Computed values

| crystal | case | method | remark | result |
|---|---|---|---|---|
| OH-terminated α-cristobalite SiO2(101) with 4.9 single Si-OH groups per nm² | band of the antisymmetric N-C stretch of CH3 bonded to N (3 modes per cell) at the reacting site after the step La-O-H* + Hf(NMe2)4 → La-O-Hf(NMe2)3* + HNMe2 (earlier: LaCp3 binds at O-H and loses Cp as CpH, then H2O replaces the grafted group's Cp with OH, releasing CpH (twice)), in-plane cell area of 1.6 nm² | PBEsol | not checked against measurements; another conformer than in r2SCAN+rVV10; other bonds also changed, which the equation doesn't show; the product may have lower forms; rough, from few k-points | per-cell infrared absorption intensity summed over x and y in the surface plane 49 km/mol |
| uncovered amorphous InGaZnO4 | band of the symmetric C-H stretch of CH3 bonded to Al (the higher in wavenumber of 2 such; one mode per cell) at the reacting site before the step AlMe2* → AlMe* + Me* (earlier: AlMe3 monomer dissociates at its bond to Me), in-plane cell area of 1.2 nm² | PBEsol | not checked against measurements; one small patch, and a learned potential made the glass; rough, from few k-points | per-cell infrared absorption intensity summed over x and y in the surface plane 16 km/mol |
| a-Si3N4 with 4.3 NH2 sites/nm² and 4.3 NH sites/nm² | band of the antisymmetric Si-C stretch of CH3 bonded to Si (mixed with the antisymmetric Si-N stretch of N bonded to three Si; the higher in wavenumber of 2 such; one mode per cell) at the reacting site after the step N-H* + SiMe3(NMe2) → N-SiMe3* + HNMe2, in-plane cell area of 1.2 nm² | PBEsol | not checked against measurements; one small patch, and a learned potential made the glass; the product may have lower forms; less sure, as it couples to atoms that were held | IR band intensity per simulation cell (electric field along the surface normal) 0.3 km/mol |
| clean Si(100)-p(2×2) with buckled dimers | band of the N-C stretch of CH2 bonded to C and N (mixed with the C-C stretch of CH3 bonded to C; the lower in wavenumber of 2 such; 2 modes per cell) at the reacting site after the step Hf(NEtMe)4 → Hf(NEtMe)3* + NEtMe*, in-plane cell area of 1.2 nm² | rev-vdW-DF2 | not checked against measurements; the product may have lower forms | IR band intensity per simulation cell (electric field along the surface normal) 5.0 km/mol |